Calculations on Rh3Au5 [I-4m2] with WC yield a near-Fermi-level density of states (DOS, window half-width ≈ 0.2 eV) of 1.223 states/eV per atom.
Calculations on V5MoSi2 [P-4m2] with mBEEF yield a near-Fermi-level density of states (DOS, window half-width ≈ 0.2 eV) of 1.174 states/eV per atom.
With DFT (r2SCAN), we obtain for barium hexafluoroiridate(IV) (BaIrF6) [R-3m] (+3% uniaxial strain along [11-20], other dimensions held) a near-Fermi-level density of states (DOS, window half-width ≈ 0.2 eV) of 0.704 states/eV per atom, a spin polarisation near the Fermi level of -99.97 %, a highest spin magnetic moment among all atomic sites of 0.723 μ_B and a longitudinal stress in uniaxial tension (+) or compression (−) of 2.361 GPa.
Calculations on Cs2AgPbBr5Cl [I4mm] with DFT-LDA yield a near-Fermi-level density of states (DOS, window half-width ≈ 0.2 eV) of 0.128 states/eV per atom.
With SCAN+rVV10, we obtain for Hf4Mo3 [R-3m] a near-Fermi-level density of states (DOS, window half-width ≈ 0.2 eV) of 1.196 states/eV per atom.
With hybrid DFT (HSE06), we obtain for MnRuZn4 [Immm] (remark: not the ground state) a near-Fermi-level density of states (DOS, window half-width ≈ 0.2 eV) of 0.226 states/eV per atom, a spin polarisation near the Fermi level of -10.76 % and a highest spin magnetic moment among all atomic sites of 4.346 μ_B.
With hybrid DFT (HSE06), we obtain for CoNi2Ga [P4/mmm] (-2% biaxial strain in the (001) plane) a near-Fermi-level density of states (DOS, window half-width ≈ 0.2 eV) of 0.345 states/eV per atom, a spin polarisation near the Fermi level of -23.06 %, a highest spin magnetic moment among all atomic sites of 2.031 μ_B, a strain-induced change in total energy of 5.256 meV/atom and an average of the two in-plane principal stresses (tension taken as positive) of -3.485 GPa.
With DFT (r2SCAN), we obtain for ordered Cu3Si0.5Ge0.5 [Pmm2] (-2% uniaxial strain along [100]) a near-Fermi-level density of states (DOS, window half-width ≈ 0.2 eV) of 0.263 states/eV per atom, a strain-induced change in total energy of 2.666 meV/atom and a longitudinal stress in uniaxial tension (+) or compression (−) of -3.466 GPa.
Calculations on L10 VRh (+2% uniaxial strain along [100], other dimensions held) with HISS yield a near-Fermi-level density of states (DOS, window half-width ≈ 0.2 eV) of 0.761 states/eV per atom, an average band velocity magnitude at EF of 6.108 10⁵ m/s, a strain-induced change in total energy of 7.377 meV/atom and a longitudinal stress in uniaxial tension (+) or compression (−) of 8.273 GPa.
With SCAN+rVV10, we obtain for Ti3Ru2Cu [P-3m1] (on the lattice of Ti3Co2Cu) a near-Fermi-level density of states (DOS, window half-width ≈ 0.2 eV) of 0.510 states/eV per atom.
With hybrid DFT (HSE06), we obtain for fluorite-type lead dioxide (at 3 GPa) a near-Fermi-level density of states (DOS, window half-width ≈ 0.2 eV) of 0.140 states/eV per atom.
With MS-B86bl, we obtain for BaZnCd6 [P4/mmm] a near-Fermi-level density of states (DOS, window half-width ≈ 0.2 eV) of 0.468 states/eV per atom.
With DFT (r2SCAN), we obtain for BaCuPb2 [Cmcm] (on the lattice of BaCuSn2) a near-Fermi-level density of states (DOS, window half-width ≈ 0.2 eV) of 0.412 states/eV per atom.
Calculations on Hf2CrZn [P4/mmm] (on the lattice of Ti2CrZn) with DFT (r2SCAN) yield a near-Fermi-level density of states (DOS, window half-width ≈ 0.2 eV) of 0.852 states/eV per atom, an average band velocity magnitude at EF of 3.577 10⁵ m/s, a Hill-averaged shear modulus GH of 70.03 GPa, an isotropic Young's modulus in the Voigt–Reuss–Hill (VRH) scheme of 191.2 GPa, a C11 of 342.0 GPa and a C12 of 203.0 GPa.
With DFT-LDA, we obtain for Pd3Cu2In2 [R-3m] a near-Fermi-level density of states (DOS, window half-width ≈ 0.2 eV) of 0.358 states/eV per atom.
With MVS, we obtain for Ag8Ni [I4/mmm] (+1.5% biaxial strain in the (001) plane) a near-Fermi-level density of states (DOS, window half-width ≈ 0.2 eV) of 0.319 states/eV per atom.